r2SCAN meta-GGA predicts that Ti2NiPd5 (space group I4/mmm) has a calculated band gap of 0.00 eV.

GFN1-xTB (tight binding) predicts that a neutral Ti-on-Si antisite in Ti3SiO8 (space group P2/m) (48-atom cell) has a calculated widest gap near the Fermi level of 1.477 eV and a calculated gap between filled and empty levels of 1.477 eV.

HSE06 hybrid DFT predicts that a (11-20)-oriented film of NiAuSnSb (about 10 Å thick (on the ordered crystal's own axes)) has a density of states within about 0.2 eV of the Fermi level of 0.377 states/eV per atom.

HSE06 hybrid DFT predicts that a neutral Pd vacancy (5-fold site) in La2Pd3AuAs4 (space group P-4m2) (30-atom cell, from the pure elements) (remark: doubtful: it includes the strain energy of another functional's geometry) has a formation energy of 1.68 eV.

DFT (PBEsol) predicts that Pd3Tl2SeS (space group R3m) has a calculated band gap of 0.00 eV.

r2SCAN meta-GGA gives ordered Cs0.5Rb0.5CdSb0.75As0.25 (space group I4mm) a volume of 34.8 Å³ per atom.

PET-MAD-S 1.6 (machine-learned potential) gives an As-for-Se substitution (next to 1 Nb and 2 Ti) in a sheet of Nb2TiSe6 (1 in 18) a substitution energy of 1.36 eV.

r2SCAN meta-GGA predicts that La2Sc2N2O3 (space group Cm) has a mean electron effective mass of 1.06 electron masses.

HSE06 hybrid DFT predicts that the YScCSe (11-20) surface (space group R3m) (3.6 Å film) has a mean distance to the nearest neighbour of 2.270 Å, a distance between the film's outermost nuclei of 2.894 Å and a shortest distance between two atoms of 2.094 Å.

HSE12s gives an O-for-C substitution (site 3 of 7) in V2Ta3Nb2C7 (space group R3m) (4.76% O) a density of states within about 0.4 eV of the Fermi level of 0.284 states/eV per atom.

r2SCAN meta-GGA gives a Cl-for-Br substitution in Cs2HfBrI5 (space group I4mm) (1 in 4) a calculated widest gap near the Fermi level of 2.514 eV and a calculated gap between filled and empty levels of 2.514 eV.

HSE06 hybrid DFT predicts that the (100) surface of BaCaZnBi2 (space group Cmc21) (9.5 Å film) has a surface energy of 0.60 J/m².

HSE06 hybrid DFT gives a Zr-for-vanadium substitution (next to 8 V) in V7Co (space group Im-3m) (1 in 28) (remark: doubtful: it includes the strain energy of another functional's geometry) a substitution energy of 1.75 eV.

HSE06 hybrid DFT predicts that the (100) surface of Cs3AuGe4 (space group Pmmn) (10.7 Å film) has a surface energy of 0.27 J/m².

r2SCAN+D3(BJ)-ATM+SOC gives a Cl-for-Se substitution (site 7 of 8) in ordered Hf0.25Zr0.5Ti0.25Se2 (space group P3m1) (1 in 32) (remark: doubtful: it includes the strain energy of another functional's geometry) a substitution energy of -0.39 eV.

PET-OMAD-S (machine-learned potential) predicts that Ti3VC2Sb2 (space group P3m1) has an elastic constant C44 of 97.92 GPa, a Poisson's ratio (Hill average) of 0.272, a longitudinal speed of sound in a polycrystal of 6.163 km/s, a transverse speed of sound in a polycrystal of 3.449 km/s and an elastic Debye temperature of 472.6 K.

mTASK predicts that ordered CdAs0.75P1.25 (space group P1) has a hole mass (harmonic mean over directions) of 0.603 m_e.

SevenNet-0 (machine-learned potential) predicts that CrIr (space group P4/mmm) has a volume of 13.2 Å³ per atom.

r2SCAN meta-GGA gives Ta4V4Ga3Ge (space group P2/m) a volume of 15.1 Å³ per atom.

DFT (PBEsol) predicts that CoAu2Zn5 (space group I4/mmm) (remark: without LO-TO splitting) has a highest zone-center phonon frequency of 213 cm⁻¹.

r2SCAN meta-GGA predicts that CuGa2S3I (space group P1) has a mean electron effective mass of 0.23 electron masses.

r2SCAN+SOC gives a neutral Sn vacancy in Sc10Sn3Sb3 (space group P-62m) (32-atom cell) a density of states within about 0.4 eV of the Fermi level of 0.873 states/eV per atom.

EAM (force field) gives Pd4Au (space group Immm) (remark: without LO-TO splitting) a highest zone-center phonon frequency of 193 cm⁻¹.

r2SCAN+rVV10 gives Ca3CuN2O (space group P4/mmm) a density of states within about 0.2 eV of the Fermi level of 0.534 states/eV per atom.